Calculated properties

InAlO₃ [R3m] by DFT (r2SCAN) => calculated band gap 2.91 eV
Cs₄AgCl₅ [Amm2] by r2SCAN+rVV10 => volume 32.0 Å³ per atom